NF3 on hydroxylated β-phase Ga2O3(010), 5.8 terminal and 5.8 bridging OH per nm², coverage 0.73 per nm², reacted: split into NOF (with O from the surface, unbound) and 2 × F (on Ga), 2 F-N bonds opened | r2SCAN+rVV10 (remark: not checked against measurements; other products may be lower) | adsorption energy of the reacted state relative to the gas-phase molecule (negative if exothermic) -4.50 eV
polar orthorhombic (Pca21) HfO2 with Sc on 6.25% of the cation sites and Mo on 3.12% of the cation sites, stress-free, one quasi-random Hf29Sc2MoO64 cell, single domain, axis 1 the long one and 3 along the polarization as counted from fluorite | r2SCAN+rVV10 (remark: not checked against measurements) | elastic constant C44 95 GPa | elastic constant C55 94 GPa | elastic constant C66 135 GPa